| compound | symmetry | case | functional | remark | result |
|---|---|---|---|---|---|
| MgTi4N5 | Immm | (001) surface, 22.4 Å film | BEEF-vdW | - | E_vac − E_F 3.6 eV |
| cobalt aluminum boride Co20Al3B6 | No. 225 | Se at the B position, substitution level 1/6 | r2SCAN+rVV10 | - | substitution energy E_sub 2.1 eV |
| nickel zinc carbide Ni6Zn2C | No. 123 | neutral O interstitial, 36-atom supercell | HSE06 | doubtful: the average over energy may be far from the value at the Fermi level itself, and can even change the other way | near-Fermi-level density of states (DOS, window half-width ≈ 0.4 eV) 0.285 states/eV per atom |
| Ru-Au-Zn compound RuAuZn2 | No. 123 | neutral Zn-on-Au antisite, relative to the pure elements, supercell of 32 atoms | r2SCAN+SOC | doubtful: it includes the strain energy of another functional's geometry | defect formation energy 0.0 eV |
| Fe-Pt-Cu-Ni compound Fe2Pt2Cu5Ni | No. 6 | - | PBEsol | - | near-Fermi-level density of states (DOS, window half-width ≈ 0.4 eV) 0.685 states/eV per atom; spin polarization near E_F -31.68 %; max. atomic spin moment m_s 2.700 μB; alloy formation enthalpy from the R3m parent compounds FePtNi3 and FePtCu3 7.822 meV per atom |
| Ir-Ga compound IrGa2 | No. 189 | - | PBEsol | - | lowest optical phonon frequency at Γ (imaginary shown as negative) 94.77 1/cm |
| Nb-V-W compound NbV5W4 | No. 123 | (110)-oriented surface, 4.3-Å-thick slab | r2SCAN | - | theoretical band gap 0.0 eV |
| barium indium bismuth antimonide Ba3In2Bi3Sb | No. 8 | - | PBEsol | - | ΔH_f -0.7 eV per atom |
| zinc cadmium sulfide Zn2CdS3 | No. 36 | (110)-oriented surface, 5.8-Å-thick slab | LDA | - | valence band maximum below the vacuum level 6.2 eV |
| HfSn2S2Se4 | No. 12 | freestanding sheet, 2 layers thick | PET-OMat-S+D3(BJ) (machine-learned potential) | - | cleavage energy 0.4 J m⁻² |
| cobalt aluminum germanide CoAlGe | No. 129 | - | PBEsol | - | near-Fermi-level density of states (DOS, window half-width ≈ 0.4 eV) 0.622 states/eV per atom |
| BiSbTe3 | No. 31 | freestanding sheet, 1-layer slab | HISS | - | m_e* 0.13 mₑ |
| Ti4TaGe3 | I4/mcm | - | BEEF-vdW | - | near-Fermi-level density of states (DOS, window half-width ≈ 0.4 eV) 0.858 states/eV per atom |
| Ta-Nb-Ir compound TaNb14Ir | No. 65 | neutral Nb vacancy (site 3 of 6), relative to the pure elements, supercell of 32 atoms | PET-MAD-S 1.6 (machine-learned potential) | - | defect formation energy 2.6 eV |
| Au-Ag compound Au3Ag2 | No. 139 | neutral Ag-on-Au antisite (next to 8 Ag and 4 Au), 25-atom supercell | rMS-RPBEl | - | near-Fermi-level density of states (DOS, window half-width ≈ 0.4 eV) 0.249 states/eV per atom |
| La-Ir-Co-Au compound La6Ir2CoAu | No. 146 | Pd at the Au position, substitution level 1/4 | optB88-vdW | - | near-Fermi-level density of states (DOS, window half-width ≈ 0.4 eV) 0.793 states/eV per atom |